Calculated properties

We ran HSE06 ΔSCF on r2SCAN+rVV10 geometries on a C atom (in C12H30HfN3; bonded to 2 H, N and C; one of 5 alike) of the adsorbed product of the step O-H* + Hf(NEt2)4 → O-Hf(NEt2)3* + HNEt2 on surface-hydroxylated m-HfO$_2$(-111) (2.3 OH_t and 2.3 OH_br per nm²) (surface concentration Γ = 0.76 nm⁻²) (remark: its lab check passed, but had no case like this; the product may have lower forms) and found that its core-level C 1s binding energy (from the vacuum level of the adsorbate-free surface, calibrated to one measured line) is 290.59 eV.
We ran r2SCAN ΔSCF on r2SCAN+rVV10 geometries on a C atom (in C8H20N2Si; bonded to N and 3 C; C-N 1.48 Å, C-C 1.53 Å) of reacted SiH2(NHtBu)2 (split into C8H21N2Si (on Ru) and H (on Ru)) on clean (0001) surface of ruthenium (surface concentration Γ = 0.63 nm⁻²) (remark: its lab check passed, but had no case like this; other products may be lower; a charge-transfer final state, so the main line may lie higher) and found that its core-level C 1s binding energy (from the Fermi level, calibrated to one measured line) is 286.01 eV.
We ran r2SCAN ΔSCF on r2SCAN+rVV10 geometries on a C atom (in C10H24MoN3; bonded to N and 3 C; one of 2 alike) of the adsorbed product of the step Si-H* + Mo(NtBu)2(NMe2)2 → Si-Mo(NtBu)2(NMe2)* + HNMe2 on silicon (100) surface in the 2×1 reconstruction with one hydrogen atom bonded to each dimer atom (surface concentration Γ = 0.85 nm⁻²) (remark: its lab check passed, but had no case like this; the product may have lower forms) and found that its core-level C 1s binding energy (from the vacuum level of the adsorbate-free surface, calibrated to one measured line) is 290.72 eV.
When a C atom (bonded to H and 2 O) of intact adsorbed HCOOH on OH-terminated amorphous InGaZnO$_4$ (6.9 OH nm⁻²) (surface concentration Γ = 0.86 nm⁻²) is calculated with PBEsol ΔSCF on r2SCAN+rVV10 geometries (remark: its lab check passed, but had no case like this; one small patch, and a learned potential made the glass; the surface is metastable, as it has a lower form; less sure, as electrons probably drifted into a level that the hole pulls down), the core-level C 1s binding energy (from the vacuum level of the adsorbate-free surface, calibrated to one measured line) is 293.69 eV.
When a C atom (bonded to 3 H and C; 3.7 Å above the adsorbate-free surface's top heavy atom) of intact adsorbed Ru(EtCp)2 on Ir(111), with a quarter layer of O in fcc hollows (2×2) (coverage 0.98 per nm²) is calculated with r2SCAN ΔSCF on r2SCAN+rVV10 geometries (remark: its lab check passed, but had no case like this; partly dissociated, with a bond stretched by over 18%; the hole is probably overscreened in this small cell), the core-level C 1s binding energy (from the Fermi level, calibrated to one measured line) is 285.34 eV.
We ran r2SCAN ΔSCF on r2SCAN+rVV10 geometries on a C atom (bonded to 3 H and C) of gaseous dicarbonyl(cyclopentadienyl)(ethyl)ruthenium (RuCpEt(CO)2) (molecule in vacuo) (remark: its lab check passed, but lacked some of these elements) and found that its core-level C 1s binding energy (from the vacuum level, calibrated to one measured line) is 290.13 eV, its core-level C 1s binding-energy shift (relative to C bonded to 4 H in gaseous CH4) is -0.71 eV, its initial-state part of the C 1s shift (relative to C bonded to 4 H in gaseous CH4) is 0.19 eV and its final-state (screening) part of the C 1s shift (relative to C bonded to 4 H in gaseous CH4) is -0.90 eV.
We ran r2SCAN ΔSCF on r2SCAN+rVV10 geometries on a C atom (in a molecule with no bond to the surface; bonded to 3 H and C) of intact adsorbed BuOH on OH-terminated amorphous SiO$_2$ (4.1 OH nm⁻²) (surface concentration Γ = 0.69 nm⁻²) (remark: its lab check passed, but had no case like this; one small patch, and a learned potential made the glass; the surface is metastable, as it has a lower form) and found that its core-level C 1s binding energy (from the vacuum level of the adsorbate-free surface, calibrated to one measured line) is 289.44 eV.
When a C atom (bonded to H, O and 2 C) of gaseous isopropoxodimethylindium (InMe2(OiPr)) (molecule in vacuo) is calculated with RPBE ΔSCF on r2SCAN+rVV10 geometries (remark: its lab check passed, but lacked some of these elements), the core-level C 1s binding energy (from the vacuum level, calibrated to one measured line) is 291.24 eV and the core-level C 1s binding-energy shift (relative to C bonded to 4 H in gaseous CH4) is 0.40 eV.
We ran RPBE ΔSCF on r2SCAN+rVV10 geometries on a C atom (bonded to 3 H and C; one of 2 alike) of gaseous diethylzinc (ZnEt2) (isolated molecule) (remark: its lab check passed, but lacked some of these elements) and found that its core-level C 1s binding energy (from the vacuum level, calibrated to one measured line) is 290.33 eV and its core-level C 1s binding-energy shift (relative to C bonded to 4 H in gaseous CH4) is -0.51 eV.
When a C atom (bonded to H and 2 C; one of 5 alike) of intact adsorbed aniline on bare GaN(10-10) (coverage 1.01 per nm²) is calculated with PBEsol ΔSCF on r2SCAN+rVV10 geometries (remark: its lab check passed, but had no case like this), the core-level C 1s binding energy (from the vacuum level of the adsorbate-free surface, calibrated to one measured line) is 290.22 eV.
We ran r2SCAN ΔSCF on r2SCAN+rVV10 geometries on a C atom (in C8H13Pt; bonded to H and 2 C, and to 3 Mo of the surface; one of 2 alike) of the adsorbed product of the step Pt(MeCp)Me3 → Pt(MeCp)Me2* + Me* on bare Mo(110) (coverage 0.89 per nm²) (remark: its lab check passed, but had no case like this; the product may have lower forms) and found that its core-level C 1s binding energy (from the Fermi level, calibrated to one measured line) is 284.28 eV.
We ran RPBE ΔSCF on r2SCAN+rVV10 geometries on a C atom (bonded to 3 H and Si; one of 3 alike) of intact adsorbed SiMe3(NMe2) on clean (111) surface of rhodium (surface concentration Γ = 1.01 nm⁻²) (remark: its lab check passed, but had no case like this) and found that its core-level C 1s binding energy (from the Fermi level, calibrated to one measured line) is 284.00 eV.
We ran r2SCAN ΔSCF on r2SCAN+rVV10 geometries on a C atom (bonded to 3 H and N; the higher in binding energy of 2 such; one of 2 alike) of gaseous bis(1-dimethylamino-2-methyl-2-propoxo)germanium (Ge(dmamp)2) (molecule in vacuo) and found that its core-level C 1s binding energy (from the vacuum level, calibrated to one measured line) is 291.12 eV, its core-level C 1s binding-energy shift (relative to C bonded to 4 H in gaseous CH4) is 0.28 eV, its initial-state part of the C 1s shift (relative to C bonded to 4 H in gaseous CH4) is 1.18 eV and its final-state (screening) part of the C 1s shift (relative to C bonded to 4 H in gaseous CH4) is -0.90 eV.
When a C atom (bonded to O and Co; one of 2 alike) of intact adsorbed Co(CO)3(NO) on bare NiAl(110) (coverage 1.08 per nm²) is calculated with PBEsol ΔSCF on r2SCAN+rVV10 geometries (remark: its lab check passed, but had no case like this), the core-level C 1s binding energy (from the Fermi level, calibrated to one measured line) is 286.39 eV.
When a C atom (in C8H21N2Si; bonded to 3 H and C; one of 4 alike) of reacted SiH2(NEt2)2 (split into C8H21N2Si (on Co and Si) and H (on Co)) on pristine CoSi$_2$(111) terminated by a complete Si–Co–Si triple layer (surface concentration Γ = 0.91 nm⁻²) is calculated with PBEsol ΔSCF on r2SCAN+rVV10 geometries (remark: its lab check passed, but had no case like this; other products may be lower; the hole is probably overscreened in this small cell), the core-level C 1s binding energy (from the Fermi level, calibrated to one measured line) is 285.19 eV.
When a C atom (in C8H10O2Ru; bonded to 3 H and C; one of 2 alike) of the adsorbed product of the step Ru(dmbd)(CO)3 → Ru(dmbd)(CO)2* + CO* (dmbd = 2,3-dimethylbutadiene) on bare Pt(111) (coverage 0.94 per nm²) is calculated with r2SCAN ΔSCF on r2SCAN+rVV10 geometries (remark: its lab check passed, but had no case like this; the program warned about the relaxation's electronic state; the product may have lower forms), the core-level C 1s binding energy (from the Fermi level, calibrated to one measured line) is 284.11 eV.